Sn2Ru2BaB (P4/mmm, no. 123)
functional: r²SCAN
states at the Fermi level per eV per atom of its element (Ba 5d): 0.28
states at the Fermi level per eV per atom of its element (Ru 4d): 0.33
states at the Fermi level per eV per atom of its element (Sn 5s): 0.095
states at the Fermi level per eV per atom of its element (Sn 5p): 0.35
states at the Fermi level per eV per atom of its element (B 2p): 0.039

BiLa4Te3 (R-3m, no. 166)
functional: r2SCAN+rVV10
states at the Fermi level per eV per atom of its element (La 5d): 0.82
states at the Fermi level per eV per atom of its element (La 4f): 0.19
states at the Fermi level per eV per atom of its element (Bi 6s): 0.003
states at the Fermi level per eV per atom of its element (Bi 6p): 0.092
states at the Fermi level per eV per atom of its element (Te 5s): 0.004
states at the Fermi level per eV per atom of its element (Te 5p): 0.068